First-principles data

| Formula | Symmetry | Case | Functional | Remark | Result |
|---|---|---|---|---|---|
| Se | Cmcm | - | HSE06+D3 | - | lowest optical phonon at the zone centre (negative if imaginary) -69.38 cm⁻¹ |
| L12 Pd3Sn | Pm-3m | +3% biaxial strain in the (110) plane, other dimensions held | DFT (r2SCAN) | - | lowest optical phonon at the zone centre (negative if imaginary) 77.83 cm⁻¹ |
| 2H-NbSe2 | P6_3/mmc | +1.5% biaxial strain in the (0001) plane | GFN1-xTB (tight binding) | - | lowest optical phonon at the zone centre (negative if imaginary) -39.99 cm⁻¹ |
| hexagonal-diamond Ge | P63/mmc | -1.2% biaxial strain in the (11-20) plane | AM05 | - | lowest optical phonon at the zone centre (negative if imaginary) 48.51 cm⁻¹ |
| InSc2YN4 | P4/mmm | +2% biaxial strain in the (001) plane | SOGGA | - | lowest optical phonon at the zone centre (negative if imaginary) -139.2 cm⁻¹ |
| CdBa2TeO6 | R-3 | +3.6% biaxial strain in the (0001) plane, other dimensions held | r²SCAN+D3(BJ)-ATM | - | lowest optical phonon at the zone centre (negative if imaginary) 67.00 cm⁻¹; mean electronic relative permittivity 4.223; long-wavelength refractive index (mean over directions) 2.055 |
| Ag2BaTe2 | P-3m1 | - | PET-OMat-S (machine-learned potential) | - | lowest optical phonon at the zone centre (negative if imaginary) 31.41 cm⁻¹ |
| beta-AuSe | - | +1% uniaxial strain along [001] | HSE06+D3(BJ) | - | lowest optical phonon at the zone centre (negative if imaginary) 55.95 cm⁻¹ |
| Cu3Ni | Pm-3m | on the lattice of NiPt3 | MACE-MPA-0 (machine-learned potential) | - | lowest optical phonon at the zone centre (negative if imaginary) 100.5 cm⁻¹ |
| BiInMg | F-43m | - | PET-OMat-S (machine-learned potential) | - | lowest optical phonon at the zone centre (negative if imaginary) 43.24 cm⁻¹ |
| FeRbF6 | R-3m | - | MACE-MPA-0 (machine-learned potential) | doubtful: it relaxed to a cell whose proportions differ from the given one's by over 8% | lowest optical phonon at the zone centre (negative if imaginary) 22.28 cm⁻¹ |
| ordered Mg0.25Hg0.75S0.5Te0.5 | Pm | +0.8% biaxial strain in the (001) plane | DFT (r2SCAN) | - | lowest optical phonon at the zone centre (negative if imaginary) 11.71 cm⁻¹ |